Simulation summary

At the r²SCAN+SOC level, LaPt2Zn2 (P2/m) shows a D(E) averaged from about 0.4 eV below to about 0.4 eV above E_F of 0.458 states/eV per atom.
At the MS-B86bl level, a (001)-oriented surface of orthorhombic Au₂Al (Pnma) (13.3 Å thin film) shows a D(E) averaged from about 0.2 eV below to about 0.2 eV above E_F of 0.319 states/eV per atom.
At the DFT-LDA level, monoclinic MnNi₃Ga (C2/c) shows a net spin moment of 0.75 μB per atom.
At the HISS level, a neutral Nb-on-Te antisite in Rb3NbSe3Te (R3m) (32-atom cell) shows a calculated widest DOS gap near the Fermi level E_F of 1.786 eV, a calculated energy of the lowest unoccupied state relative to the highest occupied state of 1.786 eV, a net spin magnetic moment per cell of 5 μB and a maximum local spin moment of 2.850 μB.
According to HLE17, the (11-20) surface of Sc2BiS (R-3m) (7.6 Å film) has a work function Φ of 4.43 eV.
According to HISS, rhombohedral CrTiSiN (R3m) has a calculated energy gap of 0.00 eV.
According to r²SCAN, the (100) surface of SrCuMnGe2 (I-4m2) (4.2 Å film) (remark: doubtful: it includes the strain energy of another functional's geometry) has a γ_surf of 1.06 J m-2.
At the GGA-PBEsol level, Fe_Pt (next to 11 Cu and 1 Pt) in monoclinic Pt₃Cu₈ (C2/m) (1-in-9 replacement) shows a D(E) averaged from about 0.4 eV below to about 0.4 eV above E_F of 0.444 states/eV per atom, a spin polarization near the Fermi level of -22.61 %, a net spin magnetic moment per cell of 3.112 μB and a maximum local spin moment of 2.882 μB.